{"compound": "Al5 N1 P4", "space_group": "R3m", "method": "HSE06", "calculated band-gap energy [eV]": 1.4}
{"compound": "La1 O1 P1 Zn1", "space_group": "R-3m", "measured": "La1 O1 P1 Zn1 (phase not stated): optical gap 1.7 eV (direct allowed; weak absorption tail below 3 eV, assigned with bulk data and calculations, optical absorption)", "method": "HSE06", "calculated band-gap energy [eV]": 2.0}
{"compound": "ordered Mg0.5Cd0.25Zn0.25Se", "space_group": "P-42m", "system": "constrained to the Mg2CdZnS4 lattice", "method": "MGGAC", "calculated band-gap energy [eV]": 3.6}
{"compound": "ZrNbW2Ge2", "space_group": "P4mm", "method": "HSE06", "calculated band-gap energy [eV]": 0.0}
{"compound": "Sc3InN4", "space_group": "Pmmm", "method": "PBEsol", "calculated band-gap energy [eV]": 0.6}
{"compound": "ordered Rb0.5Na0.5ZnAs", "space_group": "P-3m1", "method": "HSE06", "calculated band-gap energy [eV]": 1.2}
{"compound": "Hf1 S3 Se3 Sn2", "space_group": "P3m1", "method": "r2SCAN+D3(BJ)", "calculated band-gap energy [eV]": 1.0}
{"compound": "Al4 As2 N1 Sb1", "space_group": "I-42m", "system": "P = 0.5 GPa", "method": "HSE06", "calculated band-gap energy [eV]": 1.4}
{"compound": "L1₂-ordered Pd3Ag", "system": "under biaxial strain of -2.25% in the (001) plane, other dimensions fixed", "method": "HSE06", "calculated band-gap energy [eV]": 0.0}
{"compound": "Br1 H4 I1 Li2 O2", "space_group": "Pmm2", "system": "under uniaxial strain of +1% in the [001] direction", "method": "r2SCAN+D3(BJ)", "calculated band-gap energy [eV]": 4.5}
{"compound": "Sc4SiGe3", "space_group": "Cm", "method": "r²SCAN", "calculated band-gap energy [eV]": 0.0}
{"compound": "Mg3Hf3Ir3In2Ga", "space_group": "Imm2", "method": "HSE06", "calculated band-gap energy [eV]": 1.2}